First-principles data

Compound	System	Theory	Remark	Result
Cu (100), bare	reaction Ru(tmm)(CO)3 → C7H5O3Ru* + H* (by C-H scission; Ru(tmm)(CO)3 = tricarbonyl(trimethylenemethane)ruthenium), 1.01 nm² supercell, gas pressure 10 Pa	transition-state theory on optB88-vdW//r2SCAN+rVV10	r2SCAN+rVV10 missed its lab check on sticking probabilities; assumes that the H is carried off; the adsorbed molecule has a nearly broken bond	lg(r_net / s⁻¹) per site, competing pathways excluded, T = 150 °C -7.1; lg(r_net / s⁻¹) per site, competing pathways excluded, T = 250 °C -3.6; lg(r_net / s⁻¹) per site, competing pathways excluded, T = 350 °C -2.9; lg(r_net / s⁻¹) per site, competing pathways excluded, T = 450 °C -2.5
a-SiO₂ (4.1 OH/nm²)	reaction [C8H17O3P]H* + Ru(EtCp)2 → [C8H17O3P]Ru(EtCp)* + EtCpH (Ru(EtCp)2 = bis(ethylcyclopentadienyl)ruthenium) at a full inhibitor layer of octylphosphonic acid (bound by OctPO3H2 + OH* → PC8H18O3* + H2O; 4.1 per nm²), lateral cell area: 1.45 nm²	r2SCAN+rVV10	not checked against measurements; from a constrained structure, not a true saddle; one patch of a glass that a learned potential made; the slab has a lower form	saddle-point energy relative to the isolated reactants 5.19 eV; activation barrier from the adsorbed state 5.82 eV
Ru(0001), with a quarter layer of O in hcp hollows (2×2)	methoxo(methyl)bis(methylcyclopentadienyl)hafnium adsorbed, 1.01 nm² cell	r2SCAN+rVV10	crowded by its periodic images	shortest distance from the molecule's Hf to the surface's O 2.20 Å; shortest distance from the molecule's O to the surface's Ru 2.23 Å; maximum Hf-O bond elongation upon adsorption 15 %; net QTAIM (Bader) charge of the adsorbed species 0.16 e
amorphous HfO2 with 6.7 OH per nm²	inhibitor layer of (dimethylamino)dimethyl(octyl)silane (bound by SiMe2(nOct)(NMe2) + H* → SiC10H23* + C2H7N), 1.19 nm² cell	HSE06-D3(BJ)//r2SCAN+rVV10	r2SCAN+rVV10 missed its lab check on layers' densities and losses; one patch of a glass that a learned potential made; sensitive to the site; this layer may not form	saturation coverage, until sites run out or further molecules gain over 1.0 eV less than the first 1.7 molecules per nm²
bare W(110)	tetrakis(dimethylamido)hafnium adsorbed on a full inhibitor layer of butyltrihydroxysilane (bound by Si(nBu)(OH)3 → SiC4H11O3* + ½ H2; 5.4 per nm²), 1.48 nm² cell	r2SCAN+rVV10	not checked against measurements	molecular adsorption energy (negative if bound) -0.58 eV
bare TiN(100)	reaction [C4H9S]* + SiH3(NSi2H6) → NSi2H6* + [C4H9S]SiH3 at a full inhibitor layer of butanethiol (bound by BuSH → C4H9S* + ½ H2; 5.6 per nm²), less one molecule per cell,, 1.78 nm² cell	optB88-vdW//r2SCAN+rVV10	not checked against measurements; other bonds change too; the reference layer relaxed to a lower form	reaction energy from the separated reactants to the separated products 1.18 eV
O-precovered Mo(110) (θ = 0.5 ML, threefold hollows, 2×1 structure)	reaction Ru(EtCp)2 → C14H17Ru* + H* (by C-H scission, on the surface's metal atoms; Ru(EtCp)2 = bis(ethylcyclopentadienyl)ruthenium) at a full inhibitor layer of aniline (bound by aniline → C6H6N* + ½ H2; 3.9 per nm²), lateral cell area: 1.82 nm²	rev-vdW-DF2//r2SCAN+rVV10	not checked against measurements	saddle-point energy relative to the isolated reactants 2.66 eV; activation barrier from the adsorbed state 3.27 eV; change in transition-state energy on inhibition, inhibited minus uninhibited, most favourable site on each surface 2.89 eV; reaction energy to the adsorbed products, relative to the separated reactants 2.21 eV